Simulation summary

Cu2O (dicopper oxide) [P21/m], hole carriers
functional: HSE06+SOC
maximum PF/τ at 300 K: 5.4 ×10¹⁰ W/(m K² s)
maximum PF/τ at 600 K: 18 ×10¹⁰ W/(m K² s)
maximum PF/τ at 900 K: 36 ×10¹⁰ W/(m K² s)

BiSbTe3 [P2/m], electrons
functional: HSE06+SOC
maximum PF/τ at 600 K: 11 ×10¹⁰ W/(m K² s)
maximum PF/τ at 900 K: 26 ×10¹⁰ W/(m K² s)

SnS2 (stannic sulfide) [R-3m], hole carriers
functional: HSE06+SOC
maximum PF/τ at 300 K: 63 ×10¹⁰ W/(m K² s)
maximum PF/τ at 600 K: 110 ×10¹⁰ W/(m K² s)
maximum PF/τ at 900 K: 130 ×10¹⁰ W/(m K² s)

petedunnite (ZnCaSi2O6), hole carriers
functional: HSE06+SOC
maximum PF/τ at 300 K: 11 ×10¹⁰ W/(m K² s)
maximum PF/τ at 600 K: 16 ×10¹⁰ W/(m K² s)
maximum PF/τ at 900 K: 19 ×10¹⁰ W/(m K² s)

BaBi2Nb2O9 (BBN) [I4/mmm], electrons in the conduction band
functional: HSE06+SOC
maximum PF/τ at 300 K: 11 ×10¹⁰ W/(m K² s)
maximum PF/τ at 600 K: 31 ×10¹⁰ W/(m K² s)
maximum PF/τ at 900 K: 49 ×10¹⁰ W/(m K² s)

Ge2As2Te5 [P-3m1], hole carriers
functional: r2SCAN+SOC
remark: The undoped crystal's own electrons and holes change the coefficient by 10 μV/K or more up to 10¹⁸ per cm³ at 300 K, up to 10¹⁹ at 600 K and up to 10²⁰ at 900 K, and the second set's often at heavier doping and lower temperature too. Those values, of which some even have their sign reversed, hang on the gap, and on giving electrons and holes the same relaxation time. r2SCAN usually makes a gap too narrow. HSE06 gives these bands a gap of 0.37 eV
maximum PF/τ at 900 K: 93 ×10¹⁰ W/(m K² s)

Ta4Ag2O11 [R-3c], hole carriers
functional: r2SCAN+SOC
remark: The holes are so heavy that they may hop rather than move in bands, which the calculation assumes
maximum PF/τ at 300 K: 10 ×10¹⁰ W/(m K² s)
maximum PF/τ at 600 K: 12 ×10¹⁰ W/(m K² s)

WSe2 (tungsten(IV) selenide) [P63mc], hole carriers
functional: r2SCAN+SOC
remark: The undoped crystal's own electrons and holes change the coefficient by 10 μV/K or more up to 10¹⁸ per cm³ at 900 K, and the second set's often at heavier doping and lower temperature too. Those values hang on the gap, and on giving electrons and holes the same relaxation time. r2SCAN usually makes a gap too narrow. HSE06 gives these bands a gap of 1.46 eV
maximum PF/τ at 300 K with a Seebeck coefficient of at least 100 μV/K in magnitude: 8.9 ×10¹⁰ W/(m K² s)

NbYSrBaO6 [P-1], hole carriers
functional: HSE06+SOC
maximum PF/τ at 900 K: 39 ×10¹⁰ W/(m K² s)

Bi4Te5Se [C2/m], holes
functional: HSE06+SOC
maximum PF/τ at 300 K: 4.4 ×10¹⁰ W/(m K² s)
maximum PF/τ at 600 K: 5.1 ×10¹⁰ W/(m K² s)

CsVO3 (cesium vanadium trioxide) [Pbcm], hole carriers
functional: HSE06+SOC
remark: The holes are so heavy that they may hop rather than move in bands, which the calculation assumes
maximum PF/τ at 300 K: 14 ×10¹⁰ W/(m K² s)
maximum PF/τ at 600 K: 17 ×10¹⁰ W/(m K² s)
maximum PF/τ at 900 K: 17 ×10¹⁰ W/(m K² s)

ZnMoO4 [P-1], electrons
functional: r2SCAN+SOC
remark: The electrons are so heavy that they may hop rather than move in bands, which the calculation assumes
maximum PF/τ at 900 K: 6.9 ×10¹⁰ W/(m K² s)